Computed values

[DD-PBE0] peroxo species hosting self-trapped holes (charge state +2) in reduced-density a-InGaZnO4 (4.75 g/cm³), localized within a few Å of an O site at the valence band maximum, originally coordinated by two Zn (1.85, 1.91 Å) and one In (2.08 Å) (remark: a learned potential made the glass; not checked against measurements, and a related check on crystals missed; one site in one model; includes a lasting rearrangement of the glass): transition level below conduction band (+2/0) = 2.71 eV, transition level above valence band (+2/0) = 1.55 eV